Simulation summary

When Fe diffusion via vacancies in AlRh (No. 221) (replacing aluminum, with an aluminum-site vacancy as its partner) is calculated with r2SCAN, the QTAIM (Bader) net atomic charge of Fe at the saddle point is 0.76 e, the m_Fe at the TS is 3.44 μ_B, the V_rel (saddle point) is 1.5 Å3 and the shortest Fe-Rh interatomic distance at the saddle point is 2.34 Å.

When the Feᵢ defect in MoN (No. 62) is calculated with r2SCAN, the Fe Bader charge is 0.42 e, the atomic magnetic moment of iron is 0 μ_B, the trace of the relaxation volume tensor is 11.6 Å3 and the minimum Fe-N distance is 1.79 Å.

When Fe diffusion via vacancies in ZrC (No. 225) (replacing carbon, with a carbon-site vacancy as its partner) is calculated with r2SCAN, the QTAIM (Bader) net atomic charge of Fe at the saddle point is -0.60 e, the m_Fe at the TS is 2.12 μ_B, the V_rel (saddle point) is 18.2 Å3, the shortest Fe-C interatomic distance at the saddle point is 1.88 Å and the shortest Fe-Zr interatomic distance at the saddle point is 2.45 Å.